Computed values

HSE06 gives Ag on Ta's site in B-Ta2O5 (space group C2/c) (with the pure elements as reservoirs) (remark: a hybrid suits this metal reservoir poorly; not checked against measurements) a formation energy with Fermi level in mid gap of 12.05 eV, a most stable charge with Fermi level in mid gap of -3 e, a formation energy with Fermi level at valence band top (charge +3) of 10.02 eV, a formation energy with Fermi level at valence band top (charge -2) of 17.26 eV, a formation energy with Fermi level at valence band top (charge -3) of 19.19 eV and a formation energy with Fermi level at valence band top (charge -4) of 22.19 eV.

r2SCAN+rVV10 with HSE06 band edges gives Ga on Hf's site in 1T-HfS2 (space group P-3m1) (with the pure elements as reservoirs) (remark: not checked against measurements) a formation energy with Fermi level in mid gap of 4.40 eV and a most stable charge with Fermi level in mid gap of -1 e.

r2SCAN with HSE06 band edges predicts that beryllium incorporated on the germanium sublattice (Be_Ge) in zincblende Ge0.5Si0.5 (each chemical potential set to the energy per atom of the pure element) (remark: not checked against measurements) has a formation energy with Fermi level in mid gap of 1.40 eV and a most stable charge with Fermi level in mid gap of -2 e.

r2SCAN with HSE06 band edges predicts that tantalum incorporated on the tin sublattice (Ta_Sn) in cassiterite (SnO2) (each chemical potential set to the energy per atom of the pure element) (remark: not checked against measurements) has a formation energy with Fermi level in mid gap of -5.28 eV and a most stable charge with Fermi level in mid gap of 1 e.

r2SCAN with HSE06 band edges gives an argon interstitial (Ar_i) in ordered Ge0.25Si0.75 (space group P-4m2, No. 115) (ordered compound, μ_i set to the pure elements) (remark: a lower state may be missing; not checked against measurements) a formation energy with Fermi level in mid gap of 6.14 eV and a most stable charge with Fermi level in mid gap of 0.00 e.

HSE06 predicts that interstitial F in zinc-blende BP (space group F-43m) (with the pure elements as reservoirs) (remark: a lower state may be missing; not checked against measurements) has a formation energy with Fermi level in mid gap of 1.68 eV, a most stable charge with Fermi level in mid gap of 1 e, a formation energy with Fermi level at valence band top (charge +1) of 0.69 eV, a formation energy with Fermi level at valence band top (charge 0) of 1.82 eV and a formation energy with Fermi level at valence band top (charge -1) of 3.41 eV.

r2SCAN with HSE06 band edges predicts that fluorine incorporated on the nitrogen sublattice (F_N) in Si2CN4 (space group Aea2, No. 41) (Wyckoff position 8b, coordinated by 1 C at an average distance of 1.21 Å, chemical potentials referenced to the elemental phases (Δμ_i = 0)) (remark: not converged with the cell's size; not checked against measurements) has a formation energy with Fermi level in mid gap of -1.83 eV and a most stable charge with Fermi level in mid gap of 0.00 e.

HSE06 gives interstitial B in GaAl7N8 (space group Cm) (an ordered alloy, with the pure elements as reservoirs) (remark: a lower state may be missing; not checked against measurements) a formation energy with Fermi level in mid gap of 4.92 eV, a most stable charge with Fermi level in mid gap of 2 e, a formation energy with Fermi level at valence band top (charge +3) of -2.72 eV, a formation energy with Fermi level at valence band top (charge +2) of -0.30 eV, a formation energy with Fermi level at valence band top (charge +1) of 2.51 eV and a formation energy with Fermi level at valence band top (charge 0) of 6.13 eV.

rev-vdW-DF2 with HSE06 band edges gives molybdenum incorporated on the germanium sublattice (Mo_Ge) in rhombohedral GeTe (each chemical potential set to the energy per atom of the pure element) (remark: not checked against measurements) a formation energy with Fermi level in mid gap of 1.80 eV and a most stable charge with Fermi level in mid gap of 1 e.

rev-vdW-DF2 with HSE06 band edges gives a silicon interstitial (Si_i) in zincblende AlAs (space group F-43m, No. 216) (each chemical potential set to the energy per atom of the pure element) (remark: a lower state may be missing; not checked against measurements) a formation energy with Fermi level in mid gap of 3.45 eV and a most stable charge with Fermi level in mid gap of 2 e.

rev-vdW-DF2 with HSE06 band edges predicts that bismuth incorporated on the sulfur sublattice (Bi_S) in tungstenite (WS2) (space group P63/mmc, No. 194) (each chemical potential set to the energy per atom of the pure element) (remark: not converged with the cell's size; not checked against measurements) has a formation energy with Fermi level in mid gap of 2.64 eV and a most stable charge with Fermi level in mid gap of -1 e.

r2SCAN+rVV10 with HSE06 band edges predicts that a sodium interstitial (Na_i) in InSb-I (each chemical potential set to the energy per atom of the pure element) (remark: an unsure finite-size correction; a lower state may be missing; not checked against measurements) has a formation energy with Fermi level in mid gap of -0.70 eV and a most stable charge with Fermi level in mid gap of 1 e.

rev-vdW-DF2 with HSE06 band edges gives an aluminum interstitial (Al_i) in ordered GeSe0.75S0.25 (space group P-1, No. 2) (ordered compound, μ_i set to the pure elements) (remark: a lower state may be missing; not checked against measurements) a formation energy with Fermi level in mid gap of 0.69 eV and a most stable charge with Fermi level in mid gap of 1 e.

r2SCAN with HSE06 band edges predicts that a zinc interstitial (Zn_i) in beta-Ga2O3 (each chemical potential set to the energy per atom of the pure element) (remark: a lower state may be missing; not checked against measurements) has a formation energy with Fermi level in mid gap of 0.38 eV and a most stable charge with Fermi level in mid gap of 2 e.

rev-vdW-DF2 with HSE06 band edges gives a substitutional iodine impurity (I_Te) in trigonal Te (each chemical potential set to the energy per atom of the pure element) (remark: an unsure finite-size correction; not checked against measurements) a formation energy with Fermi level in mid gap of 0.24 eV and a most stable charge with Fermi level in mid gap of 1 e.

HSE06 predicts that Ge on Sn's site in α-SnO (space group P4/nmm) (with the pure elements as reservoirs) (remark: an unsure finite-size correction; not checked against measurements) has a formation energy with Fermi level in mid gap of 0.47 eV, a most stable charge with Fermi level in mid gap of 0.00 e and a formation energy with Fermi level at valence band top (charge 0) of 0.47 eV.

r2SCAN with HSE06 band edges predicts that a chlorine interstitial (Cl_i) in B1 MgO (each chemical potential set to the energy per atom of the pure element) (remark: a lower state may be missing; the guest may have taken a host atom's site; not checked against measurements) has a formation energy with Fermi level in mid gap of 6.85 eV and a most stable charge with Fermi level in mid gap of 1 e.

r2SCAN with HSE06 band edges gives interstitial Na in BN (space group F-43m) (with the pure elements as reservoirs) (remark: a lower state may be missing; not checked against measurements) a formation energy with Fermi level in mid gap of 13.42 eV and a most stable charge with Fermi level in mid gap of 1 e.

rev-vdW-DF2 with HSE06 band edges gives Y on Si's site in 4H-SiC (space group P63mc) (on the 2a site with 4 C neighbours at a mean 1.88 Å, with the pure elements as reservoirs) (remark: not converged with the cell's size; not checked against measurements) a formation energy with Fermi level in mid gap of 3.51 eV and a most stable charge with Fermi level in mid gap of -1 e.

rev-vdW-DF2 with HSE06 band edges gives In on C's site in C (space group Fd-3m) (with the pure elements as reservoirs) (remark: not converged with the cell's size; not checked against measurements) a formation energy with Fermi level in mid gap of 14.16 eV and a most stable charge with Fermi level in mid gap of -1 e.

r2SCAN with HSE06 band edges predicts that germanium incorporated on the zirconium sublattice (Ge_Zr) in ordered Hf0.5Zr0.5O2 (space group P21, No. 4) (ordered compound, μ_i set to the pure elements) (remark: not checked against measurements) has a formation energy with Fermi level in mid gap of 6.99 eV and a most stable charge with Fermi level in mid gap of 0.00 e.

rev-vdW-DF2 with HSE06 band edges gives K on Si's site in Si2ON2 (space group Cmc21) (with the pure elements as reservoirs) (remark: not converged with the cell's size; not checked against measurements) a formation energy with Fermi level in mid gap of 7.70 eV and a most stable charge with Fermi level in mid gap of -2 e.

HSE06 predicts that a titanium interstitial (Ti_i) in ζ-Nb2O5 (each chemical potential set to the energy per atom of the pure element) (remark: a lower state may be missing; a hybrid suits this metal reservoir poorly; not checked against measurements) has a formation energy with Fermi level in mid gap of -8.02 eV, a most stable charge with Fermi level in mid gap of 4 e, a formation energy with Fermi level at valence band top (charge +4) of -16.37 eV, a formation energy with Fermi level at valence band top (charge +3) of -13.06 eV and a formation energy with Fermi level at valence band top (charge +2) of -9.29 eV.

rev-vdW-DF2 with HSE06 band edges gives phosphorus incorporated on the oxygen sublattice (P_O) in alpha-quartz SiO2 (each chemical potential set to the energy per atom of the pure element) (remark: not converged with the cell's size; not checked against measurements) a formation energy with Fermi level in mid gap of 6.61 eV and a most stable charge with Fermi level in mid gap of 0.00 e.

r2SCAN+rVV10 with HSE06 band edges predicts that boron incorporated on the sulfur sublattice (B_S) in wurtzite CdS (space group P63mc, No. 186) (growth conditions chosen to minimise the dopant's formation energy, chemical potentials of -0.11 eV (B) and -1.57 eV (S) referenced to the elements) (remark: not checked against measurements) has a formation energy with Fermi level in mid gap of 3.64 eV.

rev-vdW-DF2 with HSE06 band edges gives a potassium interstitial (K_i) in ferroelectric orthorhombic HfO2 (each chemical potential set to the energy per atom of the pure element) (remark: a lower state may be missing; not checked against measurements) a formation energy with Fermi level in mid gap of 5.97 eV and a most stable charge with Fermi level in mid gap of 1 e.

rev-vdW-DF2 with HSE06 band edges predicts that a copper interstitial (Cu_i) in α-As2Se3 (each chemical potential set to the energy per atom of the pure element) (remark: a lower state may be missing; not checked against measurements) has a formation energy with Fermi level in mid gap of 0.22 eV and a most stable charge with Fermi level in mid gap of 1 e.

HSE06 gives chlorine incorporated on the oxygen sublattice (Cl_O) in paratellurite (TeO2) (each chemical potential set to the energy per atom of the pure element) (remark: not checked against measurements) a formation energy with Fermi level in mid gap of 1.87 eV, a most stable charge with Fermi level in mid gap of 1 e, a formation energy with Fermi level at valence band top (charge +1) of -0.23 eV and a formation energy with Fermi level at valence band top (charge -1) of 5.71 eV.

HSE06 gives antimony incorporated on the indium sublattice (Sb_In) in ordered In0.75Al0.25As (space group P-43m, No. 215) (ordered compound, μ_i set to the pure elements) (remark: not checked against measurements) a formation energy with Fermi level in mid gap of 1.55 eV, a most stable charge with Fermi level in mid gap of 2 e, a formation energy with Fermi level at valence band top (charge +2) of 0.52 eV and a formation energy with Fermi level at valence band top (charge +1) of 1.25 eV.

r2SCAN with HSE06 band edges predicts that a nickel interstitial (Ni_i) in cubic TiSrO3 (space group Pm-3m, No. 221) (each chemical potential set to the energy per atom of the pure element) (remark: a lower state may be missing; not checked against measurements) has a formation energy with Fermi level in mid gap of 1.22 eV and a most stable charge with Fermi level in mid gap of 2 e.

r2SCAN+rVV10 with HSE06 band edges gives a ruthenium interstitial (Ru_i) in α-GeSe (space group Pnma, No. 62) (each chemical potential set to the energy per atom of the pure element) (remark: a lower state may be missing; not checked against measurements) a formation energy with Fermi level in mid gap of 1.30 eV and a most stable charge with Fermi level in mid gap of 0.00 e.

HSE06 predicts that an aluminum interstitial (Al_i) in γ-InSe (each chemical potential set to the energy per atom of the pure element) (remark: a lower state may be missing; the guest may have taken a host atom's site; not checked against measurements) has a formation energy with Fermi level in mid gap of 0.60 eV, a most stable charge with Fermi level in mid gap of 1 e and a formation energy with Fermi level at valence band top (charge +1) of 0.03 eV.